compound & system & method & remark & result \\
\hline
amorphous oxide with a metal composition of In:Ga:Zn = 4:1:1 & O atom (bonded to 2 In and 1 Ga; 2.57 Å from the defect) at an O vacancy holding one H (charge +1; as H on metal; the missing O was bonded to 3 In and 1 Zn; nearest metals In at 2.0 Å, In at 2.2 Å, Zn at 2.3 Å, In at 2.4 Å and Zn at 3.2 Å) & LAK on r2SCAN geometries & such values missed their lab check; a learned potential made the glass & electric quadrupole coupling constant C_Q of the O-17 nucleus 4.73 MHz \\
low-density non-crystalline InGaZnO$_{4}$ (mass density 4.75 g/cm³) & H atom (of a hydroxyl; nearest O at 1.000 and 1.69 Å; its O has Ga at 1.93 Å (which has 4 O), In at 2.13 Å (5 O)) at interstitial H (charge -1; as a hydroxyl; nearest metals Ga at 2.4 Å, In at 2.5 Å, Zn at 2.7 Å, In at 2.9 Å and In at 3.0 Å) & HSE06 on r2SCAN geometries & such values missed their lab check, which had only other elements; a learned potential made the glass; metals trap two of the electrons, and in HSE06 such forms are almost never as stable as charge +1 & nuclear quadrupole coupling constant C_Q of ²H 0.196 MHz; asymmetry parameter η of the electric field gradient tensor 0.06 \\
hydroxylated α-Al$_{2}$O$_{3}$(0001) surface with 15.3 bridging OH groups per nm² & band of the bend of OH bonded to two Al (the highest in wavenumber of 3 such; one mode per cell) at the reacting site after the step O-H* + SiMe3Cl → O-SiMe3* + HCl, 1.4 nm² cell & r2SCAN+rVV10 & not checked against measurements; the product may have lower forms & IR band intensity per simulation cell (electric field along the surface normal) 7.7 km/mol \\
pseudomorphic Ni on Ti(0001) & 2 monolayers & r2SCAN+rVV10 & the slab's magnetism may be an artefact & work function, φ 4.16 eV; shortest adlayer–Ti(substrate) interatomic distance, first adlayer 2.47 Å; size of the outermost atomic layer's Hirshfeld spin moment, per atom 1.05 μ_B; surface-layer d-band centre with respect to the Fermi level -1.74 eV \\
pristine Cu(111) against a methylated amorphous SiO$_{2}$ model of SiOCH bearing 2.8 Si-CH$_{3}$ and 1.4 OH groups per nm² & initial uptake of HfCl4 after the inhibitor acetic acid (100 Pa; a layer with a one-molecule gap in each cell wherever it stays, which leaves SiOCH with none), precursor at 10 Pa & transition-state theory on optB88-vdW//r2SCAN+rVV10 (no better than guessing on published processes) & r2SCAN+rVV10 missed its lab check on sticking probabilities; first steps on ideal surfaces, not a film's selectivity; one patch of a glass that a learned potential made; the limits are for a further step that takes 1 s or no time; the slab may have a lower form; this approach missed its lab check on selectivity; uptake on Cu(111) is rough & lower bound on log10(r$_{uptake}$ on Cu(111) / r$_{uptake}$ on SiOCH) at 350 °C -2.4; upper limit of log10 of the uptake rate on Cu(111) over that on SiOCH at 350 °C 1.1 \\
gaseous AsI2 & - & ωB97M-V//PBE0-D3(BJ) & - & ground-state multiplicity 2 \\
CH$_{3}$CHC* dissociation to CH$_{2}$CHC* + H* over Si-terminated HfSi(210) (lattice constants b < c < a) & - & harmonic transition-state theory on rev-vdW-DF2 & this method missed its lab check on barriers & base-10 logarithm of the forward reaction rate constant in s⁻¹ at 200 °C 7.5; base-10 logarithm of the forward reaction rate constant in s⁻¹ at 300 °C 8.3; base-10 logarithm of the forward reaction rate constant in s⁻¹ at 400 °C 8.9; log10 of the reverse rate constant in s⁻¹ at 300 °C, per site at unit coverages 8.7 \\
GeH$_{2}$Br + Br⁻ channel of DEA to gaseous GeH$_{2}$Br$_{2}$ & - & ωB97M-V//ωB97X-D3(BJ) & not checked against measurements & thermodynamic threshold energy at 0 K 0.11 eV \\